Simulation summary

GGA-PBEsol gives an extra H atom at an interstitial site in an m-HfO2(010) stack between TiN(001) electrodes, O-enriched by 3.7 per nm² (at a depth of 2.7 Å into the electrode from interface 1, 9.4×10¹³ cm⁻²) (remark: one site in one model; its own relaxation would lower it; not checked against measurements) a formation energy at the Fermi energy of the electrode, using the H2 molecule as the chemical potential reference of 1.96 eV.